Computed values

r2SCAN+rVV10 run on Hf4HgC3Bi2 (space group P-3m1) finished: formation enthalpy = -0.79 eV atom⁻¹